Computed values

AlInN6Sc2Y2 [P2/m]; LAK (remark: doubtful: it includes the strain energy of another functional's geometry); formation energy -1.4 eV per atom
Ge9Sn [R3m]; SevenNet-0 (machine-learned potential); formation energy 0.0 eV per atom